Q: What does r2SCAN give for the Ca-Zn-Ga compound Ca2ZnGa2 [C2/m]?
A: The unscreened free-electron (Drude) plasma energy is 3.69 eV, the minimum principal-axis bare plasma energy ħω_p,min is 3.04 eV, the lowest plasmon energy is 12.51 eV, the plasmonic quality factor −ε_1/ε_2 at 633 nm is 0.26, the solar absorptance α_s (opaque) is 41 % and the visible light transmission (VLT) through a 10 nm film is 27 %.